- bare molybdenum(110), reaction MoO2Cl2 → MoO2Cl* + Cl* at a full inhibitor layer of (dimethylamino)trimethylsilane (bound by SiMe3(NMe2) → SiC5H14N* + ½ H2; 2.0 per nm²), 1.54 nm² periodic slab, gas held at 10 Pa: transition-state theory on r²SCAN+rVV10 (remark: not checked against measurements; an upper limit; the inhibitors move aside, over an unknown barrier; with estimated vibrations) log10 of net reaction events per site per second at 250 °C, disregarding competing reactions 4.2, log10 of net reaction events per site per second at 400 °C, disregarding competing reactions 4.2, log10 of net reaction events per site per second at 550 °C, disregarding competing reactions 4.1
- bare ruthenium(0001), reaction [C2H2N3]H* + HfCl4 → [C2H2N3]HfCl3* + HCl at a full inhibitor layer of 1,2,4-triazole (bound by triazole → C2H3N3*; 3.8 per nm²), 1.57 nm² periodic slab, gas held at 10 Pa: transition-state theory on r²SCAN+rVV10 (remark: not checked against measurements; from a constrained structure, not a true saddle; the true top may be higher; with estimated vibrations) log10 of net reaction events per site per second at 150 °C, disregarding competing reactions -7.2, log10 of net reaction events per site per second at 250 °C, disregarding competing reactions -3.3, log10 of net reaction events per site per second at 350 °C, disregarding competing reactions -0.7
- amorphous Si3N4 with 4.3 NH2 and 4.3 NH per nm², reaction [C4H7O2]* + MoO2Cl2 → Cl* + [C4H7O2]MoO2Cl at a full inhibitor layer of butanoic acid (bound by nPrCOOH + NH2* → C4H7O2* + NH3; 4.3 per nm²), less one molecule per cell,, 1.16 nm² cell, gas at 10 Pa: transition-state theory on optB88-vdW//r²SCAN+rVV10 (remark: not checked against measurements; an unconfirmed saddle; its edge-sharing tetrahedra may be unusually reactive; one patch of a glass that a learned potential made; the slab has a lower form; with estimated vibrations) log10 of net reaction events per site per second at 250 °C, disregarding competing reactions -8.3, log10 of net reaction events per site per second at 400 °C, disregarding competing reactions -6.7, log10 of net reaction events per site per second at 550 °C, disregarding competing reactions -5.5
- amorphous Ta2O5 with 4.7 OH/nm², reaction C2H3O2* + H2O → AcOH + OH* at a full inhibitor layer of acetic acid (bound by AcOH + OH* → C2H3O2* + H2O; 3.9 per nm²), 1.27 nm² periodic slab, gas held at 10 Pa: transition-state theory on HSE06-D3(BJ)//r²SCAN+rVV10 (remark: r2SCAN+rVV10 missed its lab check on layers' densities and losses; includes a rearrangement of the surface; one patch of a glass that a learned potential made; the loss may only thin the layer; the reference surface relaxed to a lower form; the slab has a lower form) log10 of net reaction events per site per second at 150 °C, disregarding competing reactions -1.1, log10 of net reaction events per site per second at 250 °C, disregarding competing reactions 0.1, log10 of net reaction events per site per second at 350 °C, disregarding competing reactions 0.9, log10 of net reaction events per site per second at 450 °C, disregarding competing reactions 1.4
- amorphous WO3 slab with a surface OH density of 4.1 per nm², modeling the native oxide on tungsten, reaction AcOH → OAc* + H* (by O-H scission; AcOH = acetic acid), 1.46 nm² periodic slab, gas held at 10 Pa: transition-state theory on HSE06-D3(BJ)//r²SCAN+rVV10 (remark: r2SCAN+rVV10 missed its lab check on sticking probabilities; a higher saddle may lie on the way; an unconfirmed saddle; one patch of a glass that a learned potential made; the product can fall back, so it assumes a further step that takes 1 s; with estimated vibrations) log10 of net reaction events per site per second at 150 °C, disregarding competing reactions -5.9, log10 of net reaction events per site per second at 250 °C, disregarding competing reactions -7.2, log10 of net reaction events per site per second at 350 °C, disregarding competing reactions -8.1, log10 of net reaction events per site per second at 450 °C, disregarding competing reactions -8.7
- amorphous SiO2 with 4.1 OH per nm², reaction O-[C3H9Si]* + HfCp2Cl2 → O-Hf(C5H5)2Cl* + [C3H9Si]Cl (HfCp2Cl2 = dichlorobis(cyclopentadienyl)hafnium) at a full inhibitor layer of (dimethylamino)trimethylsilane (bound by SiMe3(NMe2) + H* → SiC3H9* + C2H7N; 2.8 per nm²), 1.45 nm² cell, gas at 10 Pa: transition-state theory on ωB97M-V//r²SCAN+rVV10 (remark: not checked against measurements; a higher saddle may lie on the way; one patch of a glass that a learned potential made; the slab has a lower form; with estimated vibrations) log10 of net reaction events per site per second at 150 °C, disregarding competing reactions -24.5, log10 of net reaction events per site per second at 250 °C, disregarding competing reactions -20.4, log10 of net reaction events per site per second at 350 °C, disregarding competing reactions -17.6
- amorphous Al2O3 with 7.2 OH/nm², reaction [C2H5S]* + MoO2Cl2 → Cl* + [C2H5S]MoO2Cl at a full inhibitor layer of ethanethiol (bound by EtSH + OH* → C2H5S* + H2O; 4.5 per nm²), less one molecule per cell,, 1.11 nm² periodic slab, gas held at 10 Pa: transition-state theory on optB88-vdW//r²SCAN+rVV10 (remark: not checked against measurements; one patch of a glass that a learned potential made; the slab has a lower form; with estimated vibrations) log10 of net reaction events per site per second at 250 °C, disregarding competing reactions 3.2, log10 of net reaction events per site per second at 400 °C, disregarding competing reactions 2.1, log10 of net reaction events per site per second at 550 °C, disregarding competing reactions 1.4
- amorphous HfO2 with 6.7 OH/nm², reaction [I]* + HfCl4 → Cl* + [I]HfCl3* at a full inhibitor layer of iodoethane (bound by EtI → C2H5* + I*; 1.7 per nm²), less one molecule per cell,, 1.19 nm² periodic slab, gas held at 10 Pa: transition-state theory on r²SCAN+rVV10 (remark: not checked against measurements; in the adsorbed product the ligand only bridges to the surface; one patch of a glass that a learned potential made; the product can fall back, so it assumes a further step that takes 1 s; with estimated vibrations) log10 of net reaction events per site per second at 150 °C, disregarding competing reactions -12.5, log10 of net reaction events per site per second at 250 °C, disregarding competing reactions -7.7, log10 of net reaction events per site per second at 350 °C, disregarding competing reactions -5.3
- clean TiN(100), reaction C6H6 → C6H5* + H* (by C-H scission, on the surface's metal atoms), 1.16 nm² periodic slab, gas held at 10 Pa: transition-state theory on rev-vdW-DF2//r²SCAN+rVV10 (remark: this method missed its lab check on sticking probabilities; assumes that the H is carried off; its electronic state is in doubt) log10 of net reaction events per site per second at 150 °C, disregarding competing reactions -12.1, log10 of net reaction events per site per second at 250 °C, disregarding competing reactions -9.4, log10 of net reaction events per site per second at 350 °C, disregarding competing reactions -7.6, log10 of net reaction events per site per second at 450 °C, disregarding competing reactions -6.2
- bare W(110), reaction Ru(tmm)(CO)3 → C7H5O3Ru* + H* (by C-H scission; Ru(tmm)(CO)3 = tricarbonyl(trimethylenemethane)ruthenium) at a full inhibitor layer of trimethoxy(propyl)silane (bound by Si(nPr)(OMe)3 → SiC5H13O2* + CH2O* + ½ H2; 2.0 per nm²), less one molecule per cell,, 1.48 nm² cell, gas at 10 Pa: transition-state theory on r²SCAN+rVV10 (remark: not checked against measurements; the reference layer relaxed to a lower form; with estimated vibrations) log10 of net reaction events per site per second at 150 °C, disregarding competing reactions 4.2, log10 of net reaction events per site per second at 250 °C, disregarding competing reactions 4.2, log10 of net reaction events per site per second at 350 °C, disregarding competing reactions 4.1
- amorphous TiO2 with 4.1 OH/nm², reaction Ru(chd)(CO)3 → Ru(chd)(CO)2* + CO (Ru(chd)(CO)3 = tricarbonyl(1,3-cyclohexadiene)ruthenium), 1.46 nm² periodic slab, gas held at 10 Pa: transition-state theory on optB88-vdW//r²SCAN+rVV10 (remark: r2SCAN+rVV10 missed its lab check on sticking probabilities; a lower path may exist; one patch of a glass that a learned potential made) log10 of net reaction events per site per second at 150 °C, disregarding competing reactions -9.2, log10 of net reaction events per site per second at 250 °C, disregarding competing reactions -7.6, log10 of net reaction events per site per second at 350 °C, disregarding competing reactions -6.5, log10 of net reaction events per site per second at 450 °C, disregarding competing reactions -5.7